PBEsol + Boltzmann transport with electron-phonon scattering predicts that β1-trinickel silicide (remark: the same calculation in r2SCAN missed its lab check on Hall coefficients for a constant mean free path) has a normal Hall coefficient at 295 K (low field, negative for n-type conduction) of -10.7 ×10⁻¹⁰ m³/C and a lattice-scattering-limited Hall mobility at 295 K of 31 cm2/V·s.

PBEsol + Boltzmann transport with a constant mean free path gives Ti2TlC (titanium thallium carbide) (P63/mmc) (structure optimized with r2SCAN) (remark: the same calculation in r2SCAN missed its lab check; so anisotropic that a polycrystal's value can lie far from the mean) a normal Hall coefficient at 295 K (low field along a, negative for n-type conduction) of 2.92 ×10⁻¹⁰ m³/C, a RH (ordinary, B → 0, B ∥ c, T = 295 K, negative if electron-like) of 4.78 ×10⁻¹⁰ m³/C and an ordinary ⟨RH⟩ (295 K, B → 0, orientation average) of 3.54 ×10⁻¹⁰ m³/C.

r2SCAN + Boltzmann transport with a constant relaxation time gives BaRu2Ge2 (barium ruthenium germanide) (Fddd) (r²SCAN geometry, a < b < c setting) (remark: this method missed its lab check on Hall coefficients for a constant mean free path; the mean Hall coefficient's sign depends on the scattering that is assumed; so anisotropic that a polycrystal's value can lie far from the mean) a normal Hall coefficient at 295 K (low field along a, negative for n-type conduction) of 14.5 ×10⁻¹⁰ m³/C, a low-field ordinary Hall constant at 295 K for a field applied along the b direction (positive if hole-like) of -7.32 ×10⁻¹⁰ m³/C, a RH (ordinary, B → 0, B ∥ c, T = 295 K, negative if electron-like) of -28.8 ×10⁻¹⁰ m³/C and an ordinary ⟨RH⟩ (295 K, B → 0, orientation average) of -7.19 ×10⁻¹⁰ m³/C.

LAK + Boltzmann transport with a constant mean free path gives Ti2Ag intermetallic (I4/mmm) (structure optimized with r2SCAN) (remark: the same calculation in r2SCAN missed its lab check) a normal Hall coefficient at 295 K (low field along a, negative for n-type conduction) of 0.859 ×10⁻¹⁰ m³/C, a RH (ordinary, B → 0, B ∥ c, T = 295 K, negative if electron-like) of 1.92 ×10⁻¹⁰ m³/C and an ordinary ⟨RH⟩ (295 K, B → 0, orientation average) of 1.21 ×10⁻¹⁰ m³/C.